Computed values

Within rev-vdW-DF2, δ-Ni₂Si is found to have a ΔH_f(298 K), harmonic approximation of -0.531 eV/atom.

cubic V₃Si was studied in RPBE//rev-vdW-DF2, where its ΔH_f(298 K), harmonic approximation equals -0.453 eV/atom.

Within RPBE//rev-vdW-DF2, Zr3Al2 in P42/mnm is found to have a ΔH_f(298 K), harmonic approximation of -0.401 eV/atom.

C40 VSi₂ was studied in r2SCAN+rVV10//rev-vdW-DF2, where its ΔH_f(298 K), harmonic approximation equals -0.490 eV/atom.

Within r2SCAN+rVV10//rev-vdW-DF2, rhombohedral W₂N (tungsten nitride) in R3̄m (remark: not checked against measurements) is found to have a heat of formation at 298 K from solid tungsten and N₂ gas at 1 bar, with harmonic phonons of -0.261 eV/atom.

orthorhombic intermetallic Pd₅Al₃ in Pbam was studied in RPBE//rev-vdW-DF2 (remark: counts from a falsely ferromagnetic state of an element), where its ΔH_f(298 K), harmonic approximation equals -0.825 eV/atom.

Within rev-vdW-DF2, cubic Cu₁₅Si₄ (copper silicide) in I4̄3d is found to have a ΔH_f(298 K), harmonic approximation of -0.055 eV/atom.

Within RPBE//rev-vdW-DF2, monoclinic WCl₅ (tungsten chloride) in C2/m (remark: not checked against measurements; open d shells are described poorly without a U) is found to have a heat of formation at 298 K from solid tungsten and Cl₂ gas at 1 bar, with harmonic phonons of -0.746 eV/atom.

wurtzite CuH was studied in rev-vdW-DF2 (remark: not checked against measurements), where its heat of formation at 298 K from solid copper and H₂ gas at 1 bar, with harmonic phonons equals 0.153 eV/atom.

Within RPBE//rev-vdW-DF2, δ-Ni₂Al₃ is found to have a ΔH_f(298 K), harmonic approximation of -0.593 eV/atom.

monoclinic MoOBr₃ in P2₁/c was studied in optB88-vdW//rev-vdW-DF2 (remark: not checked against measurements; open d shells are described poorly without a U), where its harmonic-phonon ΔH_f at 298 K relative to Mo(s), O₂(g) at 1 bar and Br₂(g) at 1 bar equals -1.229 eV/atom.

Within r2SCAN+rVV10//rev-vdW-DF2, Nb2F5 in Im-3m (remark: not checked against measurements; has imaginary modes; open d shells are described poorly without a U) is found to have a heat of formation at 298 K from solid niobium and F₂ gas at 1 bar, with harmonic phonons of -3.034 eV/atom.

Within rev-vdW-DF2, tetragonal W₅Si₃ (tungsten silicide) in I4/mcm is found to have a ΔH_f(298 K), harmonic approximation of -0.137 eV/atom.

Within RPBE//rev-vdW-DF2, Rh5B4 in P63/mmc (remark: not checked against measurements; has imaginary modes) is found to have a ΔH_f(298 K), harmonic approximation of -0.392 eV/atom.

Within RPBE//rev-vdW-DF2, monoclinic intermetallic Ru₄Al₁₃ in C2/m is found to have a ΔH_f(298 K), harmonic approximation of -0.502 eV/atom.

Within r2SCAN+rVV10//rev-vdW-DF2, r-TiAl₂ is found to have a ΔH_f(298 K), harmonic approximation of -0.478 eV/atom.

orthorhombic WOI₃ in Pnnm was studied in RPBE//rev-vdW-DF2 (remark: not checked against measurements; open d shells are described poorly without a U), where its harmonic-phonon ΔH_f at 298 K relative to W(s), O₂(g) at 1 bar and I2(g) at 1 bar equals -0.594 eV/atom.

Within rev-vdW-DF2, cubic Ti₂C (titanium carbide) in Fd3̄m (remark: not checked against measurements) is found to have a ΔH_f(298 K), harmonic approximation of -0.718 eV/atom.

Within rev-vdW-DF2, tetragonal Nb₄O₅ (niobium oxide) in P4₂/nmc (remark: not checked against measurements; open d shells are described poorly without a U) is found to have a heat of formation at 298 K from solid niobium and O₂ gas at 1 bar, with harmonic phonons of -2.317 eV/atom.

Within r2SCAN+rVV10//rev-vdW-DF2, Ti5Si3 in P63/mcm is found to have a ΔH_f(298 K), harmonic approximation of -0.831 eV/atom.

Within optB88-vdW//rev-vdW-DF2, cubic CoN (cobalt nitride) in F4̄3m (remark: not checked against measurements; has imaginary modes) is found to have a heat of formation at 298 K from solid cobalt and N₂ gas at 1 bar, with harmonic phonons of -0.034 eV/atom.

Within RPBE//rev-vdW-DF2, ZrB12 in Fm-3m (remark: not checked against measurements) is found to have a ΔH_f(298 K), harmonic approximation of -0.217 eV/atom.

Within optB88-vdW//rev-vdW-DF2, σ-Nb₂Al is found to have a ΔH_f(298 K), harmonic approximation of -0.278 eV/atom.

tetragonal WSi₂ in I4/mmm was studied in rev-vdW-DF2, where its ΔH_f(298 K), harmonic approximation equals -0.296 eV/atom.

wurtzite AlN in P63mc was studied in r2SCAN+rVV10//rev-vdW-DF2 (remark: not checked against measurements), where its heat of formation at 298 K from solid aluminum and N₂ gas at 1 bar, with harmonic phonons equals -1.662 eV/atom.

B13C2 in R-3m was studied in rev-vdW-DF2 (remark: not checked against measurements), where its ΔH_f(298 K), harmonic approximation equals -0.091 eV/atom.

rock-salt ZrC in Fm3̄m was studied in r2SCAN+rVV10//rev-vdW-DF2 (remark: not checked against measurements), where its ΔH_f(298 K), harmonic approximation equals -1.070 eV/atom.

Magnéli phase Ti₆O₁₁ was studied in r2SCAN+rVV10//rev-vdW-DF2 (remark: not checked against measurements; has imaginary modes; its phonons are doubtful; open d shells are described poorly without a U; a lower electronic state may exist), where its heat of formation at 298 K from solid titanium and O₂ gas at 1 bar, with harmonic phonons equals -3.343 eV/atom.

tetragonal Pt₃Al in P4/mbm was studied in rev-vdW-DF2, where its ΔH_f(298 K), harmonic approximation equals -0.697 eV/atom.

Within optB88-vdW//rev-vdW-DF2, CrB-type VB (remark: not checked against measurements) is found to have a ΔH_f(298 K), harmonic approximation of -0.815 eV/atom.

C14 HfAl₂ in P6₃/mmc was studied in RPBE//rev-vdW-DF2, where its ΔH_f(298 K), harmonic approximation equals -0.433 eV/atom.

Within optB88-vdW//rev-vdW-DF2, Pt5Al3 in Pbam is found to have a ΔH_f(298 K), harmonic approximation of -0.912 eV/atom.